Simulation summary

A defect pair of H in an interstitial position and a Sc dopant on a Hf site in m-HfO2 (charge +1, spin 1/2, about C1 symmetry, nucleus: Hf with 7 O at 2.05 to 2.21 Å, 2.19 Å from the atom with the most spin) was studied in r2SCAN on HSE06 geometries (remark: the isotropic part lacks core polarization), where its isotropic hyperfine coupling constant of ¹⁷⁷Hf equals -15.6 MHz and its dipolar ¹⁷⁷Hf hyperfine coupling constant T (A∥ = a_iso + 2T) equals -0.60 MHz. Within ωB97M-V with measured sublimation enthalpies and rev-vdW-DF2's formation energy of the solid, the reaction Ru(Me-amd)2(CO)2(g) + Al(C2H5)3(g) → RuAl(s) + 5 C2H4(g) + 4 HCN(g) + 2 CO(g) + 9/2 H2(g) (Me-amd: N,N'-dimethylacetamidinate) (remark: this method missed its lab check) is found to have a heat of reaction at 298 K (ΔH) of 8.34 eV. Within HSE06-D3(BJ) on r2SCAN+rVV10 geometries, bilayer GaS (parallel, AbbA BccB → AbbA CaaC sliding) (ε_biaxial = +2%, registry given bottom first, anions in caps) (remark: not checked against measurements) is found to have an electrostatic potential step change (top − bottom, in vacuum) of 2.4 mV and a reversible 2D polarisation P⊥ (half the absolute change in perpendicular dipole moment per unit area) of 0.011 pC/m. A defect pair of F in an interstitial position and a Ca dopant on a Ga site in GaN (charge -1, spin 1/2, about C1 symmetry, nucleus: Ca with 1 F at 2.19 Å and 4 N at 2.22 to 2.40 Å, part of the defect, 2.4 Å from the atom with the most spin) was studied in HSE06 (remark: the isotropic part lacks core polarization), where its principal ⁴³Ca hyperfine coupling smallest in magnitude equals -4.65 MHz, its ⁴³Ca hyperfine tensor eigenvalue of intermediate absolute value equals -4.82 MHz and its Ca-43 hyperfine principal value with the largest modulus equals -16.6 MHz. Within ωB97M-V/SMD//B3LYP-D4, the aqueous cleavage of the Si-N bond of SiF3-NHCH3 (a cluster model of SiCN) by water (helped by H3PO4) (3 further explicit waters, etchant at 1 mol/L, associative path) (remark: this method missed its lab check; no saddle was found, so a constrained structure stands in for it) is found to have an electronic energy of TS1 (Si–O bond formation) relative to the isolated reactants of -27.9 kJ mol⁻¹. Within HSE06, a defect pair of a N dopant on an O site and an In dopant on a Sn site in rutile SnO2 (charge +3, spin 1/2, about C1 symmetry, nucleus: Sn with 6 O at 2.02 to 2.35 Å, 3.38 Å from the atom with the most spin) (remark: the isotropic part lacks core polarization) is found to have a smallest-magnitude principal value of the ¹¹⁹Sn hyperfine tensor of -33.4 MHz, an intermediate-magnitude principal component of the tin-119 hyperfine interaction of -33.8 MHz and a largest-magnitude principal value of the ¹¹⁹Sn hyperfine tensor of -41.4 MHz. TS1 for Hf–O cleavage by H3PO4 in the HfO2 cluster model Hf(OH)3-OHf(OH)3 in aqueous solution (6 further explicit waters, etchant at 1 mol/L, a path on which the metal first binds the new group; at this point: Hf-O forms) was studied in ωB97M-V/SMD//B3LYP-D4, where its Wiberg bond index (WBI) for the Hf-O bond to the departing group equals 0.47, its IAO charge on the central Hf atom equals 1.75 e, its IAO charge on the leaving O equals -0.80 e and its Hf-O Wiberg bond order (forming bond) equals 0.16. Within r2SCAN, a defect pair of H in an interstitial position and a C dopant on an As site in AlAs (charge 0, C3v symmetry, local vibrational mode: the 6th highest of 9, mostly of atoms other than the defect's H and C, 2-fold degenerate, in a phonon gap) (remark: its lab check passed, but had no case like this) is found to have a H→D isotope shift of the defect's harmonic vibrational frequency of -6.7 1/cm and a harmonic H/D frequency ratio with the defect's H replaced by D of 1.022. Within HSE06, a defect pair of a Ga dopant on a Si site and a Ga dopant on a Si site in quartz (SiO2) (space group P3221, no. 154) (charge -1, spin 1/2, about C1 symmetry, nucleus: Ga with 4 O at 1.78 to 1.90 Å, part of the defect, 1.9 Å from the atom with the most spin) (remark: the isotropic part lacks core polarization) is found to have a ⁶⁹Ga isotropic hyperfine coupling of -79.9 MHz and a ⁶⁹Ga anisotropic hyperfine parameter b (A∥ = a + 2b) of 1.66 MHz. Within r2SCAN, a defect pair of the O vacancy and a B dopant on a Mg site in MgO (charge +2, Cs symmetry, local vibrational mode: the 3rd highest of 4, mostly of atoms other than the defect's B) is found to have a mode kinetic energy fraction on O at 1.41 Å from the defect B atom (higher value of 2 such neighbors) of 0.32, a fraction of the mode's kinetic energy on an O atom 1.41 Å from the defect's B (smaller fraction of 2 such atoms) of 0.32, a squared amplitude of the normalised mass-weighted eigenvector on one O atom at a distance of 1.40 Å from the defect B of 0.32 and a fractional contribution of the defect's boron atom to the kinetic energy of the mode of 0.02. Within r2SCAN+rVV10, polar orthorhombic (Pca21) Hf0.25Zr0.75O2 with Si on 3.12% of the cation sites (stress-free, one quasi-random Zr24Hf7SiO64 cell, single domain, axis 1 the long one and 3 along the polarization as counted from fluorite) (remark: not checked against measurements) is found to have a C11 of 332 GPa, a C22 of 356 GPa, a C33 of 374 GPa, a C23 of 116 GPa, a C13 of 96 GPa and a C12 of 115 GPa. Within HSE06 on r2SCAN+rVV10 geometries, t-phase ZrO2 (space group P42/nmc) (on a (011) polar-phase template at +1% epitaxial strain, each phase in its own minimum-energy orientation) (remark: the same calculation in r2SCAN+rVV10 missed its lab check) is found to have an energy above the polar Pca2_1 film of 42.1 meV per formula unit. Rh(Me-amd)(CO)2* → Rh(CH3NC(CH3)NCH2)(CO)2* + H* on Rh(111) with 10.2 O nm⁻² preadsorbed (1.57 nm² cell, Me-amd: N,N'-dimethylacetamidinate) was studied in r2SCAN+rVV10//rev-vdW-DF2 (remark: the same calculation in rev-vdW-DF2 missed its lab check on clean surfaces' barriers; any barrier to entering the layer is left out; the slab's lower magnetic state isn't used), where its transition-state energy referenced to the vapor-phase reactant equals -1.47 eV. Ni in an interstitial position in orthorhombic Sb2Se3 (space group Pnma, no. 62) was studied in HSE06 (remark: a lower state may be missing; less sure for a partly filled d or f shell; this method missed its lab check), where its (0/+1) level relative to the valence band maximum equals 1.26 eV and its (0/+1) level's depth below the conduction band minimum equals 0.18 eV. A Ga atom (neighbours O at 1.81, 1.86, 1.88 and 1.98 Å; nearest metal Ga at 2.78 Å; 2.11 Å from the defect) at an O vacancy (charge +2; the missing O was bonded to 1 In and 2 Ga; nearest metals Ga at 2.1 Å, Ga at 2.3 Å, In at 3.2 Å, In at 3.4 Å and Ga at 3.5 Å) in amorphous 1:2:1 indium-gallium-zinc oxide was studied in LAK on r2SCAN geometries (remark: such values missed their lab check; a learned potential made the glass; the structure isn't a minimum in HSE06; includes a lasting rearrangement of the glass), where its quadrupole interaction constant C_Q of the ⁷¹Ga nucleus equals 32.7 MHz and its quadrupolar asymmetry parameter ηQ equals 0.27. Ta_Si at the perfect screw dislocation in Si (space group Fd-3m, no. 227) (Burgers vector 1/2⟨110⟩, line along ⟨110⟩, core structure: glide set, reconstructed with a double period, one defect per 15.4 Å of line) was studied in HSE06 on r2SCAN geometries (remark: the same calculation in r2SCAN missed its lab check), where its segregation energy to the dislocation for charge state 0, sign chosen so that positive means attraction equals 1.62 eV, its segregation energy to the dislocation for charge state +1, sign chosen so that positive means attraction equals 1.56 eV and its segregation energy to the dislocation for charge state -1, sign chosen so that positive means attraction equals 1.60 eV. Within ωB97X-D3(BJ), the addition reaction OsO4 + HF → OsO3(OH)F in the gas phase is found to have a Hirshfeld atomic charge q(Os) in the product of 0.96 e. A Zr dopant on a Nb site in B-Nb2O5 (using elemental reference phases for the atomic chemical potentials) was studied in HSE06 (remark: a hybrid suits this metal reservoir poorly; not checked against measurements), where its E_form at the VBM (q = +1) equals -0.82 eV. Within r2SCAN, an O atom (neighbours Ga at 1.86 Å (which has 4 O), Ga at 1.91 Å (4 O), In at 2.11 Å (5 O); 3.36 Å from the defect) at an O vacancy holding one H (charge +1; as H on metal; the missing O was bonded to 1 In and 2 Ga; nearest metals Ga at 1.8 Å, In at 1.9 Å, Ga at 2.8 Å, Ga at 3.3 Å and Ga at 3.4 Å) in amorphous In-Ga-Zn oxide (In:Ga:Zn = 2:3:1) (remark: such values missed their lab check; a learned potential made the glass) is found to have a ¹⁷O QCC (C_Q) of 5.33 MHz and a quadrupolar asymmetry parameter ηQ of 0.24. the gas-phase oxidative addition Pt(CH3)2(CO) + H2O → PtH(CH3)2(OH)(CO) was studied in r2SCAN-D4//ωB97X-D3(BJ) (remark: the same calculation in ωB97M-V missed its lab check on transition metals' reaction enthalpies; a species has a lower, rearranged form), where its reaction enthalpy ΔHr (298 K) equals 31.9 kJ mol⁻¹. Vacancy-mediated Bi diffusion in TaC (space group Fm-3m, no. 225) (replacing carbon, with a carbon-site vacancy as its partner) was studied in optB86b-vdW on r2SCAN geometries (remark: not checked against measurements; may not be converged with the cell's size), where its solute–vacancy binding enthalpy at 0 K (positive when the pair is bound) equals 0.54 eV. Within ωB97X-D3(BJ), the transition state of the gas-phase protolysis Sc(MeCp)3 + HCOOH → Sc(HCOO)(MeCp)2 + MeCpH (singlet path; MeCpH: 1-methylcyclopentadiene) is found to have a Sc-C distance (breaking bond) of 2.57 Å, a bond order (Mayer) of the Sc–C bond undergoing cleavage of 0.58, a H-O distance (breaking bond) of 1.21 Å, a bond order (Mayer) of the H–O bond undergoing cleavage of 0.47, a d(Sc–O) of the forming bond of 2.11 Å and a Mayer bond order of the incipient Sc···O bond of 0.42. Within r2SCAN-D4//ωB97X-D3(BJ), the reaction of W(CH3O)F5 with CH3OH to form W(CH3O)2F4 and HF in the gas phase (remark: the same calculation in ωB97M-V missed its lab check on transition metals' reaction enthalpies) is found to have a reaction enthalpy ΔHr (298 K) of -5.5 kJ mol⁻¹. Within r2SCAN on HSE06 geometries, Hg on Ti's site in rutile TiO2 (space group P42/mnm) (charge -1, spin 1/2, about Ci symmetry, nucleus: Ti with 6 O at 1.91 to 1.99 Å, 3.56 Å from the atom with the most spin, mean of 2 alike) (remark: this charge is never the stable one; in a test radical the isotropic part was over 25% off the all-electron value) is found to have a ⁴⁷Ti isotropic hyperfine coupling constant of 0.18 MHz and a dipolar hyperfine constant T for ⁴⁷Ti (A∥ = a_iso + 2T) of -0.32 MHz. the aqueous-phase hydrolysis of the Si-O linkage by water in the Si(OH)2F-OSi(OH)3 cluster representing SiO2 (associative reaction in pure water with 4 more waters included explicitly) was studied in r2SCAN-D4/SMD//B3LYP-D4 (remark: this method missed its lab check), where its Gibbs free energy of the third intermediate (adduct) relative to the separated reactants at 25 °C equals 37.5 kJ mol⁻¹, its free energy of the Si–O bond-breaking transition state TS4 relative to the isolated reactants at 25 °C equals 44.3 kJ mol⁻¹ and its relative free energy of the product complex (PC) at 25 °C, with the sum of the isolated reactants set to zero equals 11.2 kJ mol⁻¹. Interstitial Li at the In core of the perfect 60° dislocation in InP (space group F-43m) (Burgers vector 1/2⟨110⟩, line along ⟨110⟩, glide plane (111), core structure: glide set, with a 5/7 ring and a single period, one defect per 16.7 Å of line) was studied in HSE06 on r2SCAN geometries (remark: the same calculation in r2SCAN missed its lab check in Si; only the best place tried, as it's hardly bound or is repelled; includes the potential of a charged line, which depends on the cell), where its segregation energy to the dislocation for charge state +1, sign chosen so that positive means attraction equals -0.01 eV. Within transition-state theory on r2SCAN+rVV10, the reaction F* + H* → HF(g) (recombinative desorption) at two bonded surface atoms (Si-F and C-H) on 4H-SiC(11-20) passivated with hydrogen except at the sites involved (1.07 nm² surface cell) (remark: this method missed its lab check on barriers; the products lie above the transition state) is found to have a barrier-crossing rate constant at 1100 °C expressed as log10(k/s⁻¹) of -0.4, a barrier-crossing rate constant at 1350 °C expressed as log10(k/s⁻¹) of 1.8 and a barrier-crossing rate constant at 1600 °C expressed as log10(k/s⁻¹) of 3.5. Within r2SCAN+rVV10, a short-circuited Ru(0001)/wurtzite AlN(0001)/Ru(0001) capacitor (8 cation planes thick, hcp Ru strained to fit the film, abrupt single-domain model, with 1/3 N removed for each outermost cation at its top interface, polarized toward the top interface, at the interface that the polarization points away from) (remark: not checked against measurements) is found to have a height of the first electrode layer above the film's outermost cations of 2.63 Å, a first-layer buckling of the electrode of 0.07 Å, a net Bader charge on the half of the electrode adjacent to the interface of 2.58 e/nm², a ⟨q_Bader⟩ of the film's outermost N atoms of -2.10 e and a greatest out-of-plane protrusion of the film's N atoms past its interfacial cation layer of 0.53 Å. An ordered monolayer of the sulfonic acid C18H38O3S (R-SO3H → RSO3* + ½ H2, R = octadecyl) on bare W(110) surface (coverage 3.54 molecules nm⁻², 1 per surface cell) was studied in BEEF-vdW on rev-vdW-DF2 geometries (remark: this kind of calculation missed its lab check; such changes were mostly too negative), where its work function shift relative to the uncoated surface equals -2.97 eV. Within r2SCAN, Ga2O3 (space group R-3c, no. 167) (corundum lattice, sheared along [2-1-10] on the (0001) plane, remaining stresses kept at zero) is found to have a strain perpendicular to the slip plane at a shear strain of 15.1% of 1.4 %, a strain perpendicular to the slip plane at a shear strain of 15.8% of 1.5 %, a strain perpendicular to the slip plane at a shear strain of 16.2% of 1.6 %, a strain perpendicular to the slip plane at a shear strain of 16.6% of 1.8 % and a strain perpendicular to the slip plane at a shear strain of 17.5% of 2.8 %. Within DD-r2SCAN, a defect pair of a substitutional In atom and a substitutional In atom in Ge (total spin moment of 1 μB in the -1 charge state and 0 μB in the -2 charge state) (remark: the pair isn't bound at some charges; such values missed their lab check) is found to have a Franck-Condon photoionization energy for electron release from charge -2 of 0.27 eV and a vertical emission energy for recombination of a valence band hole with the defect in charge state -2 of 0.44 eV. Within r2SCAN, the 13 O atoms (those within 4 Å of the defect) at an O vacancy (charge +2; the missing O was bonded to 1 Ga and 2 Zn; nearest metals Zn at 2.5 Å, Zn at 2.5 Å, Ga at 2.8 Å, Ga at 3.1 Å and Ga at 3.4 Å) in gallium zinc oxide (amorphous, 1 Ga per 1 Zn) (remark: not checked against measurements; a learned potential made the glass; includes a lasting rearrangement of the glass; without the cell's charged background, about 0.2 eV higher per unit of positive charge) is found to have an initial-state ⟨EB(defect) − EB(no defect)⟩ for the O 1s level of the same atoms of -0.05 eV.